SmRh (No. 221); PBE; formation energy -0.69 eV per atom
CaP4O11 (No. 14); r2SCAN+rVV10; volume 14.8 Å³ per atom
Sr2ZnPN (No. 194); HSE06; computed least direct gap 1.76 eV
KCoO2 (No. 4); r2SCAN+U; net magnetic moment 0.00 μB per atom
SrPbCu4O4 (No. 5), without spin polarization; r2SCAN; volume 15.2 Å³ per atom
YAlO3 (I4/mcm); HSE06; computed least direct gap 5.31 eV
Ti2RuAl (No. 225); r2SCAN; volume 15.1 Å³ per atom
La2CoMnO6 (No. 148); r2SCAN+U; density 6.86 g/cm³; energy above competing phases -34 meV/atom
Be2MnF6 (No. 15); PET-OMat, harmonic (on a structure that the potential relaxed and DFT didn't); lowest optical phonon at Γ (negative if imaginary) by a learned potential 75 cm⁻¹; highest phonon at Γ without the LO shift by a learned potential 855 cm⁻¹; lowest phonon among the waves that double the cell (negative if imaginary) by a learned potential 48 cm⁻¹; most imaginary phonon (negative, or 0 if there is none) by a learned potential 0 cm⁻¹; top of the phonon spectrum by a learned potential 932 cm⁻¹; mean phonon frequency by a learned potential 374 cm⁻¹
Li2MgC (No. 194); r2SCAN; formation energy 0.20 eV per atom
LiFeRuI6 (P312); r2SCAN; net magnetic moment 0.00 μB per atom
Li2FeO3 (No. 12); r2SCAN+U; density 3.80 g/cm³; energy above competing phases 1 meV/atom
ordered K1.5Na0.5RuO4 (No. 164); r2SCAN; largest atomic moment 0.79 μB; magnetisation 0.00 T
LiRaSF (P4/nmm); r2SCAN; volume 21.2 Å³ per atom
PdSn2 (No. 140); r2SCAN; shear modulus 30 GPa; Young's modulus 81 GPa
ScSCl (No. 186); PBE; net magnetic moment 0.00 μB per atom
ordered Mg0.5Cd0.5Se0.25S0.75 (No. 166); HSE06; computed least direct gap 1.93 eV
Sc2FeGa8 (No. 123); r2SCAN; density 6.48 g/cm³; energy above competing phases 3 meV/atom; cohesive energy 3.63 eV/atom; states at Fermi level 0.30 per eV per atom
Rb2PbCr2O8 (No. 166); r2SCAN+rVV10; bulk modulus 49 GPa
CsInBr2 (No. 38); r2SCAN+rVV10; density 4.73 g/cm³; energy above competing phases 43 meV/atom; cohesive energy 2.96 eV/atom
Y5Re2O12 (No. 12); PBE; net magnetic moment 0.00 μB per atom
CmAu (No. 62); r2SCAN; volume 25.1 Å³ per atom
LiLa4CuO8 (No. 65); PBE; net magnetic moment 0.00 μB per atom
CaIrZn2 (No. 63); r2SCAN; shear modulus 21 GPa; Young's modulus 55 GPa